formula & symmetry & system & theory & remark & result \\
\hline
MgY₂ & P4/mmm & - & r²SCAN & - & lattice constant a 3.730 Å; lattice constant c 12.83 Å \\
CsNa5As2 & Immm & - & GGA-PBEsol & - & volume 32 Å³/atom \\
Co4Ni5 & I4/mmm & (100) surface, 14.7 Å film & r²SCAN & - & mean distance to the nearest neighbour 2.406 Å; distance between the film's outermost nuclei 13.41 Å; shortest distance between two atoms 2.306 Å \\
CaH2F4 & Fddd & - & HSE & - & volume 11 Å³/atom \\
zinc metasilicate & Ibam & - & CAM-B3LYP+SOC & - & calculated widest gap near the Fermi level 8.490 eV; calculated gap between filled and empty levels 8.490 eV \\
2H-WS2 & P63/mmc & Te substituting for W, 1 in 8 & r2SCAN+rVV10 & - & substitution energy 6.5 eV \\
Sc₃Sb₂Te & C2/m & Sn atom occupying a Sb lattice site (Sn_Sb), 1 of 10 replaced & r²SCAN & - & density of states within about 0.4 eV of the Fermi level 0.363 states/eV per atom \\
AuAlS₂ (110) surface & P2/c & slab thickness = 6.3 Å & HSE & - & electron affinity 3.8 eV \\
Cu₂ZnAl₂ & Pmmn & - & r2SCAN+rVV10 & - & formation energy -0.2 eV/atom \\
Ca₂FeO₃Br & P4/nmm & - & r2SCAN+rVV10 & not the ground state & formation energy -2.6 eV/atom \\
ordered Hf₀.₅Ti₀.₅NiSi & R3m & - & GAM & - & formation energy -0.5 eV/atom \\
YZr2N3 & P-3m1 & (11-20) surface, 9.8 Å film & r2SCAN+SOC & - & surface energy 2.6 J/m2 \\
θ-CuGa2 & P4/mmm & (001) surface, 17.3 Å film & GGA-PBEsol & - & density of states within about 0.2 eV of the Fermi level 0.370 states/eV per atom \\
ZrSnS3Se & Cm & Br substituting for S (site 4 of 6), 8.33% Br & r2SCAN+D3(BJ) & - & density of states within about 0.4 eV of the Fermi level 0.127 states/eV per atom \\
Ca₆PdSb₂ & P6̄2m & As atom occupying a Sb lattice site (As_Sb), 1 of 6 replaced & GGA-PBEsol & - & substitution energy -0.1 eV \\
Ca₂AuGe₂ & C2/m & - & r²SCAN & - & lattice constant a 10.70 Å; lattice constant b 4.470 Å; lattice constant c 10.73 Å \\
digallium pentatelluride & I4/m & S atom occupying a Ga lattice site (S_Ga), 1 of 8 replaced & GGA-PBEsol & doubtful & net spin moment of the cell 0.492 μB; largest spin moment on one atom 0.051 μB \\
MnAuO₃ & P2₁/m & neutral interstitial H atom (Hᵢ), relative to the pure elements, supercell of 30 atoms & r2SCAN+rVV10 & not the ground state & formation energy -0.4 eV \\
Zr₅Ti₄Ir₄ (110) surface & I4/m & slab thickness = 7.5 Å & HSE12 & - & calculated band gap 0.0 eV \\
AgZn₂Ga (110) surface & P4/mmm & slab thickness = 4.8 Å & DFT-LDA & doubtful: it includes the strain energy of another functional's geometry & surface energy 0.7 J/m2 \\
VPdAu (110) surface & I4mm & slab thickness = 7.8 Å & DFT-LDA & - & density of states within about 0.2 eV of the Fermi level 0.940 states/eV per atom; spin polarisation near the Fermi level 22.31 %; largest spin moment on one atom 1.923 μB \\
BaCu2Si & R-3m & Ni substituting for Cu, 1 in 16 & HSE & - & density of states within about 0.4 eV of the Fermi level 0.321 states/eV per atom \\
NbO2 & P21/c & (001) surface, 5.1 Å film & r²SCAN & - & mean distance to the nearest neighbour 1.909 Å; distance between the film's outermost nuclei 4.383 Å; shortest distance between two atoms 1.836 Å \\
Ba2N6BrCl & Pm & - & mBEEF & - & volume 21 Å³/atom \\
NbNi₄P₂ (001) surface & P4₂/mnm & slab thickness = 5.3 Å & HSE & - & work function 4.7 eV \\
BiInS₃ & Pnma & - & PET-MAD-S 1.6 (machine-learned potential) & - & lowest optical phonon at the zone centre (negative if imaginary) 25.30 cm⁻¹ \\
dibarium silicide (001) surface & Pnma & slab thickness = 14.9 Å & r²SCAN & - & mean distance to the nearest neighbour 3.309 Å; distance between the film's outermost nuclei 13.51 Å; shortest distance between two atoms 3.233 Å \\
HfFeIrGa & F4̄3m & - & GGA-PBEsol & - & density of states within about 0.2 eV of the Fermi level 0.147 states/eV per atom; shear modulus (Hill average) 101.4 GPa; Young's modulus (Hill average) 263.7 GPa; elastic constant C11 339.1 GPa; elastic constant C12 161.2 GPa; elastic constant C44 110.6 GPa \\
TaMn₄Al₃ & P4/mmm & - & SOGGA & - & density of states within about 0.4 eV of the Fermi level 0.891 states/eV per atom; spin polarisation near the Fermi level -54.76 %; largest spin moment on one atom 2.258 μB \\
CmPd₃ & - & (111)-oriented slab, thickness ≈ 7 Å, Zr substituted for the outermost Cm & DFT-LDA & - & density of states within about 0.2 eV of the Fermi level 0.508 states/eV per atom; spin polarisation near the Fermi level 1.90 %; largest spin moment on one atom 6.525 μB \\
CrPS₃Te & C2/m & 2D sheet, N = 2 layers & rVV10 & - & electron affinity 5.4 eV \\
CrMn₂Al & P4/mmm & neutral Mn-site vacancy (V_Mn), relative to the pure elements, supercell of 32 atoms & r²SCAN & doubtful & formation energy 12.6 eV \\